Calculated properties

crystal	space group	system	method	remark	result
ordered AlTe0.5Se0.5	#46	-	PBEsol	-	mass density 4.463 g cm⁻³; average nearest-neighbor distance ⟨dNN⟩ 2.647 Å; a 6.257 Å; unit cell dimension b 7.881 Å; lattice constant c 7.863 Å; average distance from the Al site to the atoms in its nearest-neighbour shell 3.050 Å
Pt2NiAuAl6	#156	-	r2SCAN	-	mass density 8.569 g cm⁻³; average nearest-neighbor distance ⟨dNN⟩ 2.492 Å; a 4.192 Å; lattice constant c 10.28 Å; average Au-site bond length (11 nearest neighbors) 2.708 Å
K2TeI6	#148	-	HSE06+D3	-	mass density 4.110 g cm⁻³; average nearest-neighbor distance ⟨dNN⟩ 3.072 Å; a 8.318 Å; lattice constant c 19.57 Å; average K-site bond length (6 nearest neighbors) 3.706 Å
Pt2GeSi2	#194	-	r2SCAN	-	mass density 10.49 g cm⁻³; average nearest-neighbor distance ⟨dNN⟩ 2.464 Å; a 3.959 Å; lattice constant c 12.11 Å; average Ge-site bond length (6 nearest neighbors) 2.682 Å
MoCu3	P63/mmc	-	r2SCAN	-	mass density 9.398 g cm⁻³; average nearest-neighbor distance ⟨dNN⟩ 2.562 Å; a 5.323 Å; lattice constant c 4.128 Å; average Cu-site bond length (12 nearest neighbors) 2.614 Å
BaPtO3	P63/mmc	-	r2SCAN	-	mass density 8.251 g cm⁻³; average nearest-neighbor distance ⟨dNN⟩ 2.195 Å; a 5.675 Å; lattice constant c 5.491 Å; average Pt-site bond length (6 nearest neighbors) 2.033 Å
Zr3Pt	#63	-	PBEsol	-	mass density 9.477 g cm⁻³; average nearest-neighbor distance ⟨dNN⟩ 2.730 Å; a 3.294 Å; unit cell dimension b 10.60 Å; lattice constant c 9.413 Å; average distance from the Zr site to the atoms in its nearest-neighbour shell 3.098 Å
CoPtNi2Si4	#107	I4mm order with 20% unlike pairs	r2SCAN	-	mass density 8.365 g cm⁻³; average nearest-neighbor distance ⟨dNN⟩ 2.310 Å
Zr4Pt4SiGe3	#6	-	r2SCAN	-	mass density 11.36 g cm⁻³; average nearest-neighbor distance ⟨dNN⟩ 2.599 Å; a 6.683 Å; unit cell dimension b 3.966 Å; lattice constant c 7.670 Å; interaxial angle β in the conventional cell 90.32 °
Pd3Co4Ru	#8	-	PBEsol	-	mass density 10.87 g cm⁻³; average nearest-neighbor distance ⟨dNN⟩ 2.515 Å; a 17.12 Å; unit cell dimension b 2.611 Å; lattice constant c 4.489 Å; interaxial angle β in the conventional cell 92.98 °
L12 VPd3	-	+4.5% uniaxial strain along [001]	r2SCAN	-	mass density 10.35 g cm⁻³; average nearest-neighbor distance ⟨dNN⟩ 2.708 Å; d_min(Pd–first shell) 2.708 Å; longest Pd–neighbour distance in the first coordination sphere 2.787 Å; mean transverse strain ε_trans -1.215 %
KMnF2Cl2	#123	-	r2SCAN	-	mass density 2.797 g cm⁻³; average nearest-neighbor distance ⟨dNN⟩ 2.288 Å; a 3.890 Å; lattice constant c 7.963 Å; average Mn-site bond length (4 nearest neighbors) 1.945 Å
Au8Ag	#139	-0.5% uniaxial strain along [110]	r2SCAN	-	mass density 17.61 g cm⁻³
Sr2LuFeO6	Fm-3m	+1% biaxial strain in the (001) plane	r2SCAN	not the ground state	mass density 6.477 g cm⁻³; average nearest-neighbor distance ⟨dNN⟩ 2.078 Å; d_min(Lu–first shell) 2.132 Å; longest Lu–neighbour distance in the first coordination sphere 2.158 Å; strain component in the direction normal to (001) -0.540 %
BaCuZnGe2	#119	-	r2SCAN	-	mass density 6.598 g cm⁻³; average nearest-neighbor distance ⟨dNN⟩ 2.737 Å; a 4.418 Å; lattice constant c 10.61 Å; average Ba-site bond length (16 nearest neighbors) 3.425 Å
Gd3In5O12	#230	-	PBEsol	-	mass density 7.412 g cm⁻³; average nearest-neighbor distance ⟨dNN⟩ 2.112 Å; a 13.04 Å; average distance from the In site to the atoms in its nearest-neighbour shell 2.104 Å